DFT results

DFT-PBEsol predicts that NiCoMn$_{2}$P$_{2}$ (P2$_{1}$/m) has a minimum distance from Ni to its nearest neighbors of 2.171 Å and a maximum distance from Ni to its first-shell neighbors of 2.734 Å.

DFT-PBE predicts that PdRuNi2Ge2Si2 (Pm) has a minimum distance from Ni to its nearest neighbors of 2.312 Å and a maximum distance from Ni to its first-shell neighbors of 2.518 Å.

DFT-PBEsol predicts that Zn$_{5}$Ni$_{4}$Pt (C2/m) has a minimum distance from Ni to its nearest neighbors of 2.450 Å and a maximum distance from Ni to its first-shell neighbors of 2.735 Å.

DFT (LDA) predicts that NiPd$_{4}$Pt$_{3}$Si$_{8}$ (Pm) has a minimum distance from Ni to its nearest neighbors of 2.318 Å and a maximum distance from Ni to its first-shell neighbors of 2.471 Å.

DFT-PBE predicts that AlCuNi (Cm) has a minimum distance from Ni to its nearest neighbors of 2.447 Å and a maximum distance from Ni to its first-shell neighbors of 2.730 Å.

DFT-PBEsol gives Ge4 Ni2 Pt1 Ru1 (Pm, no. 6) a minimum distance from Ni to its nearest neighbors of 2.405 Å and a maximum distance from Ni to its first-shell neighbors of 2.988 Å.

DFT-PBE gives Pd3NiGe2Si2 (Pm) a minimum distance from Ni to its nearest neighbors of 2.404 Å and a maximum distance from Ni to its first-shell neighbors of 2.487 Å.

DFT-PBE gives Li2NiZrO4 (C2/m) a minimum distance from Ni to its nearest neighbors of 2.131 Å and a maximum distance from Ni to its first-shell neighbors of 2.131 Å.